Computed values

According to r²SCAN, Sr2AgGa4Sn3 (space group P-4m2) has an E_f of -0.34 eV per atom.
According to r²SCAN, Sr2PN3 (space group Cmcm) has an incompressibility of 110 GPa.
According to r²SCAN shifted to the HSE06 gap, CuZnGe2O6 (space group C2/c) has a threshold energy for direct absorption of 1 per micrometer of 3.75 eV, a calculated absorption edge offset above Eg of 0.25 eV, a threshold energy for direct absorption of 10 per micrometer of 4.38 eV, a direct-transition absorption coefficient α(589 nm) of 0.00 per μm and a maximum theoretical PV efficiency for a 0.5-micrometer-thick absorber (direct absorption only) of 0.3 %.
At the r²SCAN level, TiNbNi (space group Fmmm) shows a Nb NQCC (absolute value) of 91.8 MHz, a frequency of the uppermost Nb NQR line of 14.4 MHz, a principal component of the electric field gradient at the nickel site of -3.32 ×10²¹ V/m², a Ni-site field-gradient asymmetry parameter of 0.49, a Ni NQCC (absolute value) of 13.0 MHz and a frequency of the uppermost Ni NQR line of 6.74 MHz.
At the r²SCAN+rVV10 level, C13H19NO (space group Cc) shows a mean C Bader volume of 8.4 Å³, a mean H Bader volume of 6.5 Å³, a mean O Bader volume of 14.8 Å³ and a mean N Bader volume of 21.9 Å³.
At the r²SCAN level, Gd3RhAu2In3 (space group P-62m) shows an E_f of -0.83 eV per atom.
According to r²SCAN, Ba2Pt3Ge5 (space group Ibam) has a mean Ba Bader volume of 23.8 Å³, a mean Pt Bader volume of 24.2 Å³ and a mean Ge Bader volume of 18.3 Å³.
According to r²SCAN+rVV10, Fr4FeGa3S8 (space group P1) has an average net Bader charge per Fr atom of 0.84 e, an average net Bader charge per Fe atom of 1.22 e, an average net Bader charge per Ga atom of 1.28 e and an average net Bader charge per S atom of -1.05 e.
At the r²SCAN+U level, potassium copper phosphate (space group Cmce) shows a ⟨μ_spin(Cu)⟩ including induced moments of 1 μ_B.
According to r²SCAN, Ca4Al (space group Ibam) has a product of resistivity and electron mean free path along the least favourable axis of 30.3 ×10⁻¹⁶ Ω m² and a current spin polarisation P of 7 %.
According to r²SCAN+rVV10, C12H14N2O3S3 (space group P-1) has a volume of 9.7 Å^3/atom.
At the r²SCAN+rVV10 level, Rb2Ca(SeO3)2 (space group R-3m) shows a volume of 22.7 Å^3/atom.
According to r²SCAN, La2Rh4ZnGe3 (space group P-4m2) has a zinc 3d occupation number per atom of 9.9, a mean energy of the filled zinc 3d states measured from the Fermi level of -7.41 eV, a germanium 4s occupation number per atom of 1.4, a mean energy of the filled germanium 4s states measured from the Fermi level of -9.23 eV, a germanium 4p occupation number per atom of 2.8 and a mean energy of the filled germanium 4p states measured from the Fermi level of -3.43 eV.
At the r²SCAN level, Y3Mg3Cu2Ag (space group P-62m) shows an energy width ΔE of the hyperbolic window of 0.00 eV and a mean imaginary part of the interband dielectric function from 800 to 2500 nm of 36.
According to r²SCAN, Rb3HoEr2O6 (space group C2/m) has a CBM effective mass of 0.57 mₑ.
At the r²SCAN level, Ti3Ni2Pd2As4 (space group Pm) shows a C11 of 193 GPa, a C12 of 105 GPa, a C13 of 97.7 GPa, a C22 of 217 GPa, a C23 of 120 GPa and a C33 of 258 GPa.